Calculated properties

Ti-covered hcp Ru(10-10), coverage of one Ti atom per surface cell, termination whose next layer down is at a depth of 0.78 Å, surface supercell area 92 Å² by DFT-r2SCAN -> mean interatomic distance of bonded Ru–Ti pairs linking added atoms and substrate 2.49 angstrom